At the DFT-LDA level, Y-doped, O-deficient Pca2_1 ZrO2 with Y on 6.25% of cation sites and O vacancies on 1.56% (charge-compensating) plus 1.56% (uncompensated) of the O sites (stress-free, one quasi-random Zr30Y2O62 cell, single domain, axis 1 the long one and 3 along the polarization as counted from fluorite) (remark: not checked against measurements) shows a piezoelectric coefficient e33 of -1.71 C/m2, a piezoelectric coefficient e31 of -0.19 C/m2, a piezoelectric coefficient e32 of -1.37 C/m2, a piezoelectric coefficient e15 of 0.02 C/m2 and a piezoelectric coefficient e24 of 0.85 C/m2.